First-principles data

[HISS + transition-state theory with a kT/h prefactor] an N dangling bond (backed by two Si) near the interface of Si3N4 on GaN(1-100), 3.1 Å into the amorphous Si3N4 from interface 1, total charge 0, reaction: N• + H2 → N-H + H (remark: one path at one site in one model; not checked against measurements): log10 of the forward rate constant (s⁻¹) from the ZPE-corrected barrier at 125 °C = 9.9, log10 of the forward rate constant (s⁻¹) from the ZPE-corrected barrier at 400 °C = 11.4, zero-point-corrected log10 of the reverse reaction rate in s⁻¹ at 125 °C = 1.8, zero-point-corrected log10 of the reverse reaction rate in s⁻¹ at 400 °C = 6.6